Simulation summary

## Ag-Ga-Al compound Ag7Ga2Al2 (space group Imm2)
DFT (r2SCAN) results
mean atomic volume: 17.0 Å3/atom

## CaAg5Ga7 (space group Imm2)
DFT (r2SCAN) results
bare plasma frequency ω_pl: 4.67 eV
root mean square (RMS) electron velocity on the Fermi surface: 7.44 ×10⁵ m/s
ρ·λ: 17.8 ×10⁻¹⁶ Ω m²
ω_p,min: 4.60 eV
largest principal plasma frequency: 4.80 eV
product of bulk resistivity and mean free path (ρ_0λ) along the optimal axis: 17.4 ×10⁻¹⁶ Ω m²